- Hg₅Mg₂Te₇ [#160]: DFT (PBEsol) elastic constant C44 11.38 GPa, Poisson's ratio (Hill average) 0.352, longitudinal speed of sound in a polycrystal 2.922 km/s, transverse speed of sound in a polycrystal 1.395 km/s, elastic Debye temperature 143.9 K
- NbTiC₂ [#160]: PET-OMat-S (machine-learned potential) (remark: without LO-TO splitting) highest zone-center phonon frequency 682 cm⁻¹